DFT results

According to r2SCAN+U, La3Ti3O8Se2 (P21/m) has an elastic modulus c44 of 60.7 GPa, an elastic modulus c55 of 48.7 GPa, an elastic modulus c66 of 54.9 GPa, an elastic modulus c15 of -11.2 GPa, an elastic modulus c25 of -14.8 GPa and an elastic modulus c35 of -18.2 GPa.
At the r²SCAN level, Y₃Au₂Zn (P4/mmm, tetragonal) shows an elastic modulus c11 of 125 GPa, an elastic modulus c12 of 62.8 GPa, an elastic modulus c13 of 62.0 GPa, an elastic modulus c33 of 121 GPa, an elastic modulus c44 of 38.9 GPa and an elastic modulus c66 of 42.5 GPa.
At the r2SCAN+U+rVV10 level, Co(NO₃)₂·2H₂O (P2₁/c, monoclinic) shows an elastic modulus c11 of 63.8 GPa, an elastic modulus c12 of 17.2 GPa, an elastic modulus c13 of 15.2 GPa, an elastic modulus c22 of 46.1 GPa, an elastic modulus c23 of 26.1 GPa and an elastic modulus c33 of 44.7 GPa.
At the r2SCAN+rVV10 level, Ba₂SrCaS₄ (P2/m, monoclinic) shows an elastic modulus c46 of 11.6 GPa.
According to r²SCAN, AgMg2Nb2O8 (P-1) has an elastic modulus c44 of 37.0 GPa, an elastic modulus c55 of 50.0 GPa, an elastic modulus c66 of 66.3 GPa, an elastic modulus c14 of -6.0 GPa, an elastic modulus c15 of 32.3 GPa and an elastic modulus c16 of 13.2 GPa.
At the r²SCAN level, lithium aluminum selenide (LiAlSe₂) (Pna2₁, orthorhombic) shows an elastic modulus c44 of 20.5 GPa, an elastic modulus c55 of 15.7 GPa and an elastic modulus c66 of 22.6 GPa.
According to r2SCAN+rVV10, C₉H₁₀NO₁₂Tb (P1̄, triclinic) has an elastic modulus c45 of 3.4 GPa, an elastic modulus c46 of 1.0 GPa and an elastic modulus c56 of 6.9 GPa.
According to r²SCAN, BaRuF₆ (P1̄, triclinic) has an elastic modulus c11 of 63.8 GPa, an elastic modulus c12 of 32.7 GPa, an elastic modulus c13 of 32.0 GPa, an elastic modulus c22 of 69.0 GPa, an elastic modulus c23 of 31.0 GPa and an elastic modulus c33 of 61.0 GPa.
At the r²SCAN level, Ca2Ir3Ga5 (Ibam) shows an elastic modulus c44 of 58.5 GPa, an elastic modulus c55 of 47.3 GPa and an elastic modulus c66 of 43.4 GPa.
At the r²SCAN level, Mg4Zn2In5 (P2/m) shows an elastic modulus c44 of 21.7 GPa, an elastic modulus c55 of 13.4 GPa, an elastic modulus c66 of 20.5 GPa, an elastic modulus c15 of -1.7 GPa, an elastic modulus c25 of -4.8 GPa and an elastic modulus c35 of 1.0 GPa.
At the r²SCAN level, YZn3Si (I4mm) shows an elastic modulus c11 of 170 GPa, an elastic modulus c12 of 56.1 GPa, an elastic modulus c13 of 53.8 GPa, an elastic modulus c33 of 178 GPa, an elastic modulus c44 of 75.5 GPa and an elastic modulus c66 of 62.6 GPa.
According to r²SCAN, Y₂WMoSi₂C (Cm, monoclinic) has an elastic modulus c44 of 115 GPa, an elastic modulus c55 of 87.2 GPa, an elastic modulus c66 of 84.0 GPa, an elastic modulus c15 of 34.0 GPa, an elastic modulus c25 of 0.0 GPa and an elastic modulus c35 of 1.9 GPa.